At the r2SCAN level, the (101) surface of Sc3RhCo2 in P4/mmm (11.8 Å film) shows a net magnetization of 0.19 Bohr magnetons per atom. At the HISS level, the Cu$_5$NiRu$_2$(11$\bar{2}$0) surface in P3m1 (d$_{slab}$ = 3.9 Å) shows a net magnetization of 0.55 Bohr magnetons per atom.